Computed values

InGa<sub>2</sub>PBi<sub>2</sub> in P3m1, #156 by HSE06 -> near-Fermi-level density of states (DOS, window half-width ≈ 0.2 eV) 0.100 states/eV per atom
LaCoZnGa<sub>2</sub> in I-4m2, #119 by optB88-vdW -> near-Fermi-level density of states (DOS, window half-width ≈ 0.2 eV) 0.946 states/eV per atom, spin polarisation near the Fermi level -29.83 %, largest atomic spin magnetic moment 1.087 μB
Mo<sub>6</sub>PtIr in Pm-3, #200 by vdW-DF-C09 -> near-Fermi-level density of states (DOS, window half-width ≈ 0.2 eV) 1.205 states/eV per atom
LaYSn<sub>2</sub> in Amm2, #38 by optPBE-vdW -> near-Fermi-level density of states (DOS, window half-width ≈ 0.2 eV) 0.723 states/eV per atom, average v<sub>F</sub> 3.418 10⁵ m/s
LaIrCo<sub>2</sub> in R-3m, #166, with the lattice vectors of LaFeCo<sub>2</sub> by HSE06 -> near-Fermi-level density of states (DOS, window half-width ≈ 0.2 eV) 0.345 states/eV per atom, spin polarisation near the Fermi level 4.33 %, largest atomic spin magnetic moment 2.076 μB
L12 PtPd3 in Pm-3m, -2% biaxial strain in the (001) plane by PBEsol -> near-Fermi-level density of states (DOS, window half-width ≈ 0.2 eV) 1.833 states/eV per atom, strain energy 8.091 meV per atom, average in-plane normal stress (+ tensile, − compressive) -4.757 GPa
La3Rh2In3 in P-62m by MS2 -> near-Fermi-level density of states (DOS, window half-width ≈ 0.2 eV) 0.701 states/eV per atom
Ag<sub>2</sub>CuSn in Imm2, #44 by r²SCAN -> near-Fermi-level density of states (DOS, window half-width ≈ 0.2 eV) 0.242 states/eV per atom, average v<sub>F</sub> 9.681 10⁵ m/s, orientationally averaged unscreened plasma frequency 6.675 eV, orientation-averaged ρλ product 12.73 10⁻¹⁶ Ω m²
Co<sub>2</sub>HfSi<sub>2</sub> in I4/mmm, #139, (110)-plane biaxial strain: +1% by HISS -> near-Fermi-level density of states (DOS, window half-width ≈ 0.2 eV) 0.261 states/eV per atom, strain energy 3.901 meV per atom, average in-plane normal stress (+ tensile, − compressive) 4.832 GPa
Zr<sub>3</sub>SnH in Pm-3m, #221 by optB88-vdW -> near-Fermi-level density of states (DOS, window half-width ≈ 0.2 eV) 1.144 states/eV per atom
NbV<sub>2</sub>C in Cmcm, #63 by vdW-DF3-opt2 -> near-Fermi-level density of states (DOS, window half-width ≈ 0.2 eV) 0.521 states/eV per atom
Nb<sub>2</sub>Pt in I4/mcm, #140 by HSE06 -> near-Fermi-level density of states (DOS, window half-width ≈ 0.2 eV) 0.643 states/eV per atom, G<sub>VRH</sub> 105.0 GPa, Hill-averaged Young's modulus 273.9 GPa, elastic stiffness constant C<sub>11</sub> 366.5 GPa, elastic stiffness constant C<sub>12</sub> 187.9 GPa, elastic stiffness constant C<sub>13</sub> 130.9 GPa
AlB2-type vanadium diboride, +3% [0001]/[1-100] shear strain by LDA (VWN) -> near-Fermi-level density of states (DOS, window half-width ≈ 0.2 eV) 0.410 states/eV per atom, average v<sub>F</sub> 4.865 10⁵ m/s
L12 NiAu<sub>3</sub> in Pm-3m, #221 by PBEsol -> near-Fermi-level density of states (DOS, window half-width ≈ 0.2 eV) 0.698 states/eV per atom, orientationally averaged unscreened plasma frequency 5.940 eV, orientation-averaged ρλ product 9.219 10⁻¹⁶ Ω m², structural energy difference relative to the P4/mmm form 46.92 meV per atom
CrFeCoSi in F-43m, #216 by MS2 (remark: doubtful) -> near-Fermi-level density of states (DOS, window half-width ≈ 0.2 eV) 0.494 states/eV per atom, average v<sub>F</sub> 2.551 10⁵ m/s, spin polarisation near the Fermi level 70.63 %, largest atomic spin magnetic moment 2.510 μB
TiNi2In in Fm-3m by r²SCAN -> near-Fermi-level density of states (DOS, window half-width ≈ 0.2 eV) 0.829 states/eV per atom, average v<sub>F</sub> 3.111 10⁵ m/s, orientationally averaged unscreened plasma frequency 3.898 eV, orientation-averaged ρλ product 10.47 10⁻¹⁶ Ω m²
Zr2CSi in P63/mmc by HSE12 -> near-Fermi-level density of states (DOS, window half-width ≈ 0.2 eV) 0.253 states/eV per atom
RuGe<sub>2</sub>Al<sub>6</sub> in P-62m, #189 by rev-vdW-DF2 -> near-Fermi-level density of states (DOS, window half-width ≈ 0.2 eV) 0.285 states/eV per atom
Hf<sub>3</sub>S<sub>3</sub>Se<sub>2</sub>Te in P3m1, #156 by rVV10 -> near-Fermi-level density of states (DOS, window half-width ≈ 0.2 eV) 0.207 states/eV per atom, G<sub>VRH</sub> 22.28 GPa, Hill-averaged Young's modulus 55.35 GPa, elastic stiffness constant C<sub>11</sub> 111.1 GPa, elastic stiffness constant C<sub>12</sub> 22.92 GPa, elastic stiffness constant C<sub>13</sub> 12.15 GPa
BaNiSn<sub>3</sub> in I4mm, #107, (001)-plane biaxial strain: -2% by vdW-DF-cx -> near-Fermi-level density of states (DOS, window half-width ≈ 0.2 eV) 0.335 states/eV per atom, strain energy 8.067 meV per atom, average in-plane normal stress (+ tensile, − compressive) -2.658 GPa
La<sub>3</sub>Ga in I4/mmm, #139 by WC -> near-Fermi-level density of states (DOS, window half-width ≈ 0.2 eV) 1.212 states/eV per atom, average v<sub>F</sub> 4.024 10⁵ m/s
Hf<sub>3</sub>BN<sub>2</sub> in Immm, #71 by HSE06 -> near-Fermi-level density of states (DOS, window half-width ≈ 0.2 eV) 0.179 states/eV per atom
V<sub>2</sub>Co in I4/mcm, #140, with the lattice vectors of Ta<sub>2</sub>Co by MS-B86bl -> near-Fermi-level density of states (DOS, window half-width ≈ 0.2 eV) 1.490 states/eV per atom
Au<sub>7</sub>Cu in Fm-3m, #225 by LAK -> near-Fermi-level density of states (DOS, window half-width ≈ 0.2 eV) 0.286 states/eV per atom